DFT results

orthorhombic Nb5Sn (Cmmm) by r2SCAN -> EFG tensor eigenvalue V_zz for Sn -6.90 ×10²¹ V/m², electric field gradient asymmetry η at the tin nucleus 0.91